First-principles data

InGaAlAs3 [Imm2], (010) facet, film 4.2 angstroms in thickness by HSE06@PBE -> computed band gap 2.01 eV
GeTiO3 [R-3] by rev-vdW-DF2 (remark: doubtful) -> computed band gap 1.08 eV
MoN [P63/mmc], O substituting for N, 1 in 16 by DFT (PBEsol) -> density of states within about 0.4 eV of the Fermi level 0.445 states/eV per atom
HfC, (001)-cut slab, thickness: approx. 12 Å by DFT (r2SCAN) -> density of states within about 0.2 eV of the Fermi level 0.128 states/eV per atom
Al2AsPO8 [I-4], substitutional mercury impurity at the aluminum site, substituted fraction x = 1/4 by DFT-LDA -> net spin moment of the cell 1 μB, largest spin moment on one atom 0.171 μB
LaYO3 [P3m1] by PET-OMat-S (machine-learned potential) -> volume 15.2 Å³/atom
SnGeS4 [P2/m] by PBE+D3(BJ) -> mean electron effective mass 0.50 m_e
CoNi3Si8 [Pmmm], neutral Co-on-Si antisite (next to 2 Co, 2 Ni and 6 Si), 24-atom cell by DFT (PBE) -> density of states within about 0.4 eV of the Fermi level 0.384 states/eV per atom, spin polarisation near the Fermi level -19.53 %, net spin moment of the cell 1.532 μB, largest spin moment on one atom 1.161 μB
WMoS3Se [P3m1], substitutional bismuth impurity at the selenium site, substituted fraction x = 1/4 by hybrid DFT (HSE06) (remark: doubtful) -> net spin moment of the cell 0.008 μB, largest spin moment on one atom 0.004 μB
NiCuSe2S2 [P2/m], (110) facet, film 11.6 angstroms in thickness by DFT (PBEsol) -> surface energy 0.30 J/m2
In5P3AsSb [R3m], (11-20) surface, 8.7 Å film by DFT (PBE) -> surface energy 0.42 J/m2
PtPdSi2 [Pmn21], (100) surface, 7.1 Å film by DFT (PBE) (remark: doubtful: it includes the strain energy of another functional's geometry) -> surface energy 1.48 J/m2
vacancy-ordered double perovskite Cs2PtBr6, (110) facet, film 3.8 angstroms in thickness by r2SCAN+D3(BJ)-ATM -> ionization energy 6.51 eV
GeSi2O6 [C2] by DFT-LDA -> computed widest gap near the Fermi level 4.367 eV, computed gap between filled and empty levels 4.367 eV
Ga5N2P2As [R3m], (11-20) facet, film 7.2 angstroms in thickness by PET-OMAD-S (machine-learned potential) -> surface energy 0.46 J/m2
In4GaAs5 [Imm2], (010) surface, 10.8 Å film by RPBE (remark: doubtful: it includes the strain energy of another functional's geometry) -> surface energy 0.36 J/m2
MoSi2-type HfPd2, neutral vacant hafnium site, +2.4% biaxial strain in the (001) plane, 27-atom supercell by DFT (PBE) -> density of states within about 0.4 eV of the Fermi level 0.619 states/eV per atom
GeBiSbSe4 [R3m] by MACE-MPA-0 (machine-learned potential) (remark: doubtful: it includes the strain energy of another functional's geometry) -> formation energy -0.27 eV/atom
Cs2Pb2BrCl5 [I4/mmm] by DFT (r2SCAN) -> volume 37.3 Å³/atom
C54 TiSi2 [Fddd], (001) facet, film 10.7 angstroms in thickness by RPBE (remark: doubtful: it includes the strain energy of another functional's geometry) -> surface energy 1.73 J/m2
GaSb, (110) film, about 9 Å thick by DFT-LDA -> ionization energy 4.74 eV
ordered WSe1.25S0.75 [Cm] by PBE0 -> computed widest gap near the Fermi level 2.144 eV, computed gap between filled and empty levels 2.144 eV
MgZn5S3Te3 [Pm], neutral Zn-on-Te antisite (site 1 of 3), 24-atom cell, from the pure elements by PBE+D3(BJ) (remark: doubtful: it includes the strain energy of another functional's geometry) -> formation energy 3.98 eV
ordered GeS0.5Te0.5 [R3m] by DFT-LDA -> computed band gap 0.33 eV